First-principles data

At the rev-vdW-DF2 level, CoH/CoSi(100) with mixed Co/Si termination shows a nearest-neighbour Co_ads–Si_surf distance of 2.16 Å, a shortest Co(adsorbate)–Co(surface) bond length of 2.54 Å, a nearest-neighbour H_ads–Co_surf distance of 1.62 Å and a cobalt–hydrogen bond length in the adsorbate of 1.72 Å.